Q: What does DFT-r2SCAN give for SrFe$_2$OS$_2$ (space group Pmmn, #59)?
A: The elastic tensor component C$_{11}$ is 120 GPa, the elastic tensor component C$_{12}$ is 42.2 GPa, the elastic tensor component C$_{13}$ is 33.2 GPa, the elastic tensor component C$_{22}$ is 95.6 GPa, the elastic tensor component C$_{23}$ is 41.0 GPa and the elastic tensor component C$_{33}$ is 97.2 GPa.

Task: estimate the DFT-r2SCAN result for Ba$_5$(BO$_3$)$_3$F (space group Pnma, #62).
Answer: elastic tensor component C$_{44}$ 15.1 GPa, elastic tensor component C$_{55}$ 23.9 GPa and elastic tensor component C$_{66}$ 22.2 GPa

Q: What does DFT-r2SCAN give for La$_2$Cu$_3$AuGe$_4$ (space group P$\bar{4}$m2, #115)?
A: The elastic tensor component C$_{11}$ is 153 GPa, the elastic tensor component C$_{12}$ is 65.5 GPa, the elastic tensor component C$_{13}$ is 82.0 GPa, the elastic tensor component C$_{33}$ is 155 GPa, the elastic tensor component C$_{44}$ is 61.3 GPa and the elastic tensor component C$_{66}$ is 42.4 GPa.

Task: estimate the DFT-r2SCAN result for Ti$_3$RuPd$_4$ (space group P4/mmm, #123).
Answer: elastic tensor component C$_{11}$ 247 GPa, elastic tensor component C$_{12}$ 186 GPa, elastic tensor component C$_{13}$ 150 GPa, elastic tensor component C$_{33}$ 248 GPa, elastic tensor component C$_{44}$ 75.7 GPa and elastic tensor component C$_{66}$ 102 GPa

Q: What does DFT-r2SCAN give for Na$_5$AmO$_6$ (space group C2/m, #12)?
A: The elastic tensor component C$_{11}$ is 115 GPa, the elastic tensor component C$_{12}$ is 37.2 GPa, the elastic tensor component C$_{13}$ is 29.7 GPa, the elastic tensor component C$_{22}$ is 124 GPa, the elastic tensor component C$_{23}$ is 25.2 GPa and the elastic tensor component C$_{33}$ is 125 GPa.

Task: estimate the DFT-r2SCAN result for Pb$_3$Ga$_{10}$GeO$_{20}$ (space group C2/m, #12).
Answer: elastic tensor component C$_{11}$ 162 GPa, elastic tensor component C$_{12}$ 73.3 GPa, elastic tensor component C$_{13}$ 75.8 GPa, elastic tensor component C$_{22}$ 189 GPa, elastic tensor component C$_{23}$ 84.1 GPa and elastic tensor component C$_{33}$ 187 GPa

Q: What does r2SCAN+rVV10 give for 3R-Ta$_2$CS$_2$ (space group R$\bar{3}$m, #166)?
A: The elastic tensor component C$_{11}$ is 303 GPa, the elastic tensor component C$_{12}$ is 66.3 GPa, the elastic tensor component C$_{13}$ is 22.2 GPa, the elastic tensor component C$_{33}$ is 63.0 GPa, the elastic tensor component C$_{44}$ is 16.0 GPa and the elastic tensor component C$_{14}$ is -5.7 GPa.

Task: estimate the DFT-r2SCAN result for Na3Sc2(PO4)3 (space group Cc).
Answer: elastic tensor component C$_{46}$ -8.1 GPa